GaRuSc [P-62m] | r²SCAN | plasma frequency: 2.97 eV | vF,rms: 2.93 ×10⁵ m/s | interconnect figure of merit ρλ: 18.1 ×10⁻¹⁶ Ω m² | smallest principal plasma frequency: 2.91 eV | ωp,max: 3.09 eV | product of bulk resistivity and mean free path (ρ0λ) along the optimal axis: 14.8 ×10⁻¹⁶ Ω m²
Co3FeZr4 [I4/mmm] | r²SCAN | plasma frequency: 4.33 eV | vF,rms: 4.70 ×10⁵ m/s | interconnect figure of merit ρλ: 13.1 ×10⁻¹⁶ Ω m² | smallest principal plasma frequency: 4.26 eV | ωp,max: 4.49 eV | product of bulk resistivity and mean free path (ρ0λ) along the optimal axis: 12.8 ×10⁻¹⁶ Ω m²